We ran PBEsol on In2Al3Ga5N10 [Pm] and found that its energy of mixing from InAl4N5 and InGa4N5 in the R-3m structure is 16.13 meV/atom.